Simulation summary

Task: estimate the r2SCAN+rVV10 result for lithium scandium oxide (LiSc$_{2}$O$_{3}$) (Immm, No. 71).
Answer: calculated density 3.94 g/cm3, energy above the lowest-energy combination of other phases 29 meV per atom, cohesive energy of the solid 6.35 eV/atom and Fermi-level density of states 0.25 per eV per atom

Task: estimate the r2SCAN+rVV10 result for Sc$_{3}$AsTe$_{3}$ (I4$_{1}$32, No. 214).
Answer: calculated density 5.31 g/cm3, energy above the lowest-energy combination of other phases 19 meV per atom, cohesive energy of the solid 4.79 eV/atom and Fermi-level density of states 0.07 per eV per atom

Task: estimate the r2SCAN meta-GGA result for sodium technetium arsenide (NaTc$_{3}$As$_{2}$) (C2/m, No. 12).
Answer: calculated density 7.12 g/cm3, energy above the lowest-energy combination of other phases -33 meV per atom, cohesive energy of the solid 4.58 eV/atom and Fermi-level density of states 0.45 per eV per atom

Q: What does r2SCAN meta-GGA give for hafnium nickel arsenide (HfNiAs) (Pnma, No. 62)?
A: The calculated density is 11.56 g/cm3, the energy above the lowest-energy combination of other phases is 23 meV per atom, the cohesive energy of the solid is 5.47 eV/atom and the Fermi-level density of states is 0.44 per eV per atom.